First-principles data

2H-MoSe2:Sn (P63/mmc, [Sn] = 6.7×10²⁰ cm⁻³, 4.17% of Mo sites), bulk layered host at its undoped r2SCAN+rVV10 lattice constants, regularly spaced neutral dopants, without spin-orbit effects
functional: r2SCAN on r2SCAN+rVV10 geometries
remark: not checked against measurements
magnetic moment per dopant atom: 2 μ_B
spin magnetic moment at the Sn site: 0.01 μ_B
magnetic moment on the neighbours of Sn: 0.04 μ_B

amorphous SiO2 surface model (OH coverage = 4.1 nm⁻²), band of the umbrella of CH3 bonded to Si (2 modes per cell) at the reacting site after the step O-H* + SiMe3(OMe) → O-SiMe2(OMe)* + CH4, in-plane cell area of 1.5 nm²
functional: rev-vdW-DF2
remark: not checked against measurements; one small patch, and a learned potential made the glass; the product may have lower forms
absolute IR intensity A per cell (E-field perpendicular to the surface): 23 km/mol

reaction Ni(tmeda)Cl2* + SiCl3* → Ni(tmeda)Cl* + SiCl4* on Ni/Si-terminated NiSi(010) (axes b < a < c), tmeda: tetramethylethylenediamine
functional: rev-vdW-DF2
remark: this method missed its lab check
activation energy Ea (reference: reactants adsorbed separately): 1.58 eV

amorphous In-Zn-O with In:Zn = 2:1, O atom (neighbours In at 2.06 Å (which has 5 O), In at 2.17 Å (6 O), In at 2.25 Å (6 O), In at 2.30 Å (5 O)), non-defective cell, melt-quench realization 7, spectrum broadened by 1 eV, photon energies calibrated using the experimental ZnO peak
functional: r2SCAN with a full core hole
remark: not checked against measurements; a learned potential made the glass
O K-edge absorption cross section at the 1st of 3 peaks: 1.33 Mb
cross section at the 2nd of 3 maxima in the O K-edge NEXAFS: 0.64 Mb
O K-edge XAS peak height (absolute cross section, 3rd of 3 peaks): 0.42 Mb

(110)-oriented silicon with H termination (1 H per surface Si), reaction Si-H* + AlMe3 → Si-AlMe2* + CH4 (ligand exchange on a hydrogen-ended surface), in-plane supercell area of 1.25 nm²
functional: HSE06-D3(BJ)//r2SCAN+rVV10 with a ωB97M-V cluster correction
remark: not checked against measurements
E(TS) − E(adsorbed reactants): 1.42 eV
transition-state energy relative to the separated reactants: 0.92 eV
reverse barrier from the adsorbed products: 1.69 eV
maximum rise in energy from any state to a later one on the full reaction and desorption profile: 1.42 eV

zinc-blende InP (F-43m), Pt on In's site, charge +1, spin 1, about Cs symmetry, nucleus: In with 4 P at 2.55 to 2.60 Å, 4.15 Å from the atom with the most spin, mean of 2 alike
functional: PBEsol on HSE06 geometries
remark: the ground state is unsure
Voronoi atomic spin population ρ: 0.022 electrons

fluorine-passivated α-Al2O3(0001) with 10.2 fluorine atoms per nm², ligand transfer F* + Al(C2H5)3 → C2H5* + AlF(C2H5)2, which hands C2H5 to a top Al atom (originally bonded to 2 O and 2 F), surface area of 1.37 nm² per cell
functional: HSE06-D3(BJ)//r2SCAN+rVV10
remark: r2SCAN+rVV10 missed its lab check on barriers; a higher saddle may lie on the way; the starting site has a lower form
forward activation barrier starting from the adsorbed reactant: 0.09 eV
transition-state energy relative to the separated reactants: -1.39 eV
reverse barrier from the adsorbed products: 0.33 eV

the gas-phase silylation Ta(CH3O)5 + SiH4 → Ta(CH3O)4(SiH3) + CH3OH
functional: ωB97X-D3(BJ)
activation entropy ΔS‡ at 298 K and 1 bar for the singlet pathway from isolated reactants: -150.8 J/(mol K)
ΔE_ZPE (singlet TS minus separated reactants): 0.3 kJ/mol

ferroelectric Pca2_1 Hf0.5Zr0.5O2(001) film sandwiched between O-terminated IrO2(100) electrodes under short-circuit conditions, 6 cation planes thick, ordered alloy, rutile IrO2 strained to fit the film, abrupt single-domain model, polarization counted from cubic fluorite, polarity named as it started, at the interface that the polarization points toward
functional: r2SCAN+rVV10
remark: not checked against measurements; the film distorted out of its phase; the film reconstructed here
number of contacts from film Zr to electrode O, normalized by interface area: 6.3 per nm²
shortest contact distance between film Zr and electrode O atoms: 2.10 Å
average Zr(film)–O(electrode) bond length: 2.32 Å
number of contacts from film Hf to electrode Ir, normalized by interface area: 6.3 per nm²
shortest contact distance between film Hf and electrode Ir atoms: 2.71 Å
average Hf(film)–Ir(electrode) bond length: 3.26 Å

a free-standing (-111) film of 6 cation layers cut from monoclinic (P21/c) Hf0.5Zr0.5O2, Hf and Zr in alternate planes, with 2 H2O taken up on each face, doped with 1 Si for Hf per 44 Å² cell, dopants in the second cation layer at the face with the higher vacuum level before doping
functional: r2SCAN+rVV10
remark: not checked against measurements; sensitive to the arrangement of H
mean Δ bond vector, doped vs undoped, cation layer 1 from the face with the higher undoped vacuum level: 0.30 Å
mean Δ bond vector, doped vs undoped, cation layer 2 from the face with the higher undoped vacuum level: 0.64 Å
mean Δ bond vector, doped vs undoped, cation layer 3 from the face with the higher undoped vacuum level: 0.14 Å
mean Δ bond vector, doped vs undoped, cation layer 4 from the face with the higher undoped vacuum level: 0.06 Å
mean Δ bond vector, doped vs undoped, cation layer 5 from the face with the higher undoped vacuum level: 0.03 Å
mean Δ bond vector, doped vs undoped, cation layer 6 from the face with the higher undoped vacuum level: 0.02 Å

NbC (Fm-3m), under uniaxial tension along [100], all other stress components relaxed
functional: r²SCAN
remark: past the first instability in r2SCAN
separation of the niobium–carbon neighbours most extended by the load at 7.5% applied tensile strain: 2.409 Å
separation of the niobium–carbon neighbours most extended by the load at 10% applied tensile strain: 2.465 Å
separation of the niobium–carbon neighbours most extended by the load at 12.5% applied tensile strain: 2.521 Å
separation of the niobium–carbon neighbours most extended by the load at 15% applied tensile strain: 2.577 Å
separation of the niobium–carbon neighbours most extended by the load at 17.5% applied tensile strain: 2.633 Å
separation of the niobium–carbon neighbours most extended by the load at 20% applied tensile strain: 2.689 Å

the gas-phase abstraction ScCp2Cl + SiH3 → ScCp2 + SiH3Cl
functional: PW6B95-D3(BJ)//ωB97X-D3(BJ)
remark: the same calculation in ωB97M-V missed its lab check on activation energies; the saddle lies below the separated products
ΔH‡(298 K) relative to separated reactants on the doublet surface: -37.1 kJ/mol

CoSi2 (Fm-3m), fluorine trapped by the cobalt vacancy, F neighboring 2 Si, incl. Co vacancy formation, μ_F from F2(g), μ_Co from pure Co
functional: RPBE on rescaled r2SCAN geometries
remark: not checked against measurements
E_sol (no ZPE): 0.63 eV
heat of solution with the ZPE correction calculated in r2SCAN: 0.65 eV

Ti–O bond cleavage by F⁻ in the titanium silicate cluster model Ti(OSiH3)2(OH)-OSiH3 in aqueous solution, extra explicit waters: 3, etchant: 1 M, path: new group binds to the metal first
functional: ωB97M-V/C-PCM//B3LYP-D4
remark: this method missed its lab check; includes the metal's uptake of water; the metal may hold too few waters; forms with a further bridge, which can be much lower, were left out
Gibbs free energy of association of the separated reactants into the reactant complex at 25 °C: 11.4 kJ/mol
G_rel of the 1st TS (forming Ti–F bond, 25 °C, zero at separated reactants): 28.5 kJ/mol
free energy of intermediate 1 (bond not yet cleaved, new ligand other than water bound to the metal) at 25 °C with respect to the separated reactants: -19.4 kJ/mol
TS2 free energy referenced to the free reactants (H-transfer step, T = 25 °C): 37.2 kJ/mol
Gibbs free energy of the second intermediate (bond intact, new non-water ligand on the metal) relative to the separated reactants at 25 °C: 15.5 kJ/mol
product-complex free energy at 25 °C, referenced to the free reactants: 7.3 kJ/mol

initially unpassivated gold (100) surface with sulfur adsorbed to an areal density of 5.9 atoms/nm², surface area of 1.34 nm² per cell
functional: r2SCAN+rVV10
remark: a rebuilt layer, which a real surface needn't reach
broken backbonds per supercell: 28

HfSiO4 glass, reaction Si-O + CH3OH → Si-OCH3 + H-O of one molecule with one Si-O bond, attack on the Si of one SiO4 unit, at a 1.59 Å bond selected for a low-lying product, leaving O shared by 1 Si and 1 Hf at an angle of 103°
functional: transition-state theory on r2SCAN+rVV10
remark: not checked against measurements; a learned potential made the glass; other bonds change too; may be several orders of magnitude too high; the search is unsure in glasses with a metal; includes the molecule's move from another atom, where it may react more easily; leaves out any barrier to the bond's final parting; no tunnelling or back reaction
log10 of the rate constant in s⁻¹ from the pre-reaction complex at 25 °C: 5.8

zinc-blende ZnSe (F-43m), N on Se's site next to a vacancy of Se, charge -1, Cs symmetry
functional: HSE06 at r2SCAN's lattice
remark: the structure may be metastable in r2SCAN
average N–Zn bond length (4 bonds of the defect N, 64-site supercell, single k-point): 1.965 Å

reactant complex of the gas-phase ligand exchange Ni(tmeda)Cl2 + SiH(CH3)3 → NiH(tmeda)Cl + SiCl(CH3)3, triplet; tmeda: tetramethylethylenediamine
functional: ωB97X-D3(BJ)
d(Ni–Cl) for the bond broken by the reaction: 2.27 Å
Mayer bond order (MBO) of the Ni–Cl bond cleaved during the reaction: 0.74
d(Si–H) for the bond broken by the reaction: 1.51 Å
Mayer bond order (MBO) of the Si–H bond cleaved during the reaction: 0.73
Ni–H distance (bond formed in the reaction): 1.91 Å
Mayer bond order of the Ni–H bond formed in the reaction: 0.19

rutile TiO2 with 2 Y for Ti and 1 Mo for Ti in 16 formula units, lowest arrangement found, stress-free, space group P1, the ideal rutile cell's axes a ≤ b, single domain at 0 K and fixed strain
functional: PBEsol
remark: the same calculation in r2SCAN+rVV10 missed its lab check; the rutile cell is partly reconstructed; the rutile cell can't hold a distortion that may lower it; the cell is polar, so this may be a frozen ferroelectric's response; undoped rutile TiO2 comes out much too soft
lowest eigenvalue of ε(0): 96.6
intermediate principal static dielectric constant: 155
maximum static dielectric eigenvalue ε_max: 207

the reaction AlCpCl* → Al(Cp)* + Cl* on Al-terminated NiAl(100)
functional: r2SCAN+rVV10//rev-vdW-DF2
remark: this method puts whole depositions too far uphill; an adsorbate's ring lies on the surface, and has nearly left its metal
reaction energy with each species adsorbed separately: -0.11 eV

Bi2O2Se (I4/mmm), cleavage along the (101) plane, anti-ThCr2Si2-type structure, cut between atomic planes 1.10 Å apart, with Bi outermost on both sides
functional: r²SCAN
normal traction Tn at rigid opening δ = 1.4 Å: 6.35 GPa
normal traction Tn at rigid opening δ = 1.9 Å: 3.82 GPa
normal traction Tn at rigid opening δ = 2.6 Å: 1.74 GPa
normal traction Tn at rigid opening δ = 3.6 Å: 0.53 GPa

amorphous In-Ga-Zn oxide (In:Ga:Zn = 2:1:2), H atom (neighbours In at 1.77 Å (which has 4 O), Zn at 1.97 Å (4 O), In at 2.36 Å (4 O); nearest O at 2.45 and 2.62 Å) at an O vacancy with one H 2.2 Å away (charge -1; as H on metal; the missing O was bonded to 3 In and 1 Ga; the metals nearest to the vacant site are Ga at 1.6 Å, In at 2.2 Å, In at 2.5 Å, In at 2.5 Å and Ga at 3.4 Å)
functional: r²SCAN
remark: such values missed their lab check, which had only other elements; a learned potential made the glass; it may ionize in a larger cell; metals trap two of the electrons, and in HSE06 such forms are almost never as stable as charge +1
²H QCC (C_Q): 0.052 MHz
quadrupolar asymmetry: 0.38

β-Si3N4(0001) (NH2: 6.0 nm⁻², NH: 6.0 nm⁻²), band of the bend of CH bonded to two C (the 5th highest in wavenumber of 9 such; 2 modes per cell) at the reacting site after the step N-H* + SiPh(OMe)3 → N-SiPh(OMe)2* + MeOH, in-plane cell area of 1.5 nm²
functional: rev-vdW-DF2
remark: such values missed their lab check in r2SCAN+rVV10; the product may have lower forms
intensity-weighted mean harmonic frequency: 964 cm-1

fifth intermediate in the aqueous cleavage of the Ge-O bond of Ge(OH)3-OSiH3 (a cluster model of SiGe's oxide) by oxalic acid, 3 further explicit waters, etchant at 1 mol/L, associative path; at this point: adduct
functional: ωB97M-V/SMD//B3LYP-D4
Wiberg bond order between the central Ge and the leaving O: 0.41
charge of the central Ge in Knizia's intrinsic atomic orbital scheme: 1.71 e
IAO charge q(O) of the leaving atom: -0.83 e